First-principles data

TaNi3 [Pmmn] by LDA => formation enthalpy -0.40 eV per atom
CdHg2ZnO4 [Cmmm] by SCAN (remark: doubtful: it includes the strain energy of another functional's geometry) => formation enthalpy -0.72 eV per atom
Cs2HfF4Br2 [C2/m], +1% biaxial strain in the (001) plane by r²SCAN => mean atomic volume 28.6 Å³ per atom
C16H4F6P2Se2 [P-1], at 6 GPa by HSE12 => calculated minimum direct band gap 1.946 eV, harmonic mean of the directional hole effective masses 1.245 m₀
Ag3SnF7 [R3m] by BEEF-vdW (remark: doubtful: it includes the strain energy of another functional's geometry) => formation enthalpy -1.75 eV per atom
Lu2C2N4O [C2/c], -0.5% (001) biaxial strain by r²SCAN => calculated minimum direct band gap 4.198 eV
Mg2ZnSnO4 [C2/m] by r²SCAN => D_calc 5.330 g/cm3, mean distance to the closest neighbouring atom 2.097 Å, a-axis length 10.39 Å, unit-cell edge length b 3.046 Å, unit-cell edge length c 5.929 Å, interaxial angle β in the conventional cell 99.80 degrees
Sr2PbB3P3O15 [C2], +2% axial strain in the [100] direction by r²SCAN => mean atomic volume 11.8 Å³ per atom
Hf2V3Rh [R-3m], under biaxial strain of +1% in the (0001) plane, other dimensions fixed by HSE => N(E) within ~0.2 eV of E_F 0.270 states/eV per atom, E(ε) − E(0) 3.955 meV/atom, direction-averaged in-plane stress σ_ip (positive for tension) 3.913 GPa
C6Cl2N4S2 [P21/c], at 6 GPa by r2SCAN+D3(BJ) => calculated minimum direct band gap 1.125 eV
In6PSb5 [Pmmm] by LDA (remark: doubtful: it includes the strain energy of another functional's geometry) => formation enthalpy 0.14 eV per atom
CsBrF2 [R-3m] by vdW-DF-cx => single-crystal elastic constant C11 19.65 GPa, single-crystal elastic constant C12 12.14 GPa, single-crystal elastic constant C13 11.76 GPa, single-crystal elastic constant C33 16.51 GPa, single-crystal elastic constant C44 -0.38 GPa